DFT results

DFT-PBEsol gives BiSn2SbSeS4 (space group #8) a ΔE_mix vs. Cm Sn2BiSbSe5 and Cm Sn2BiSbS5 of 0.203 meV atom⁻¹.